DFT results

compound, symmetry, method, computed Eg [eV]
Mg4Ni2TcO8, Pmmn, r²SCAN+U, 2.1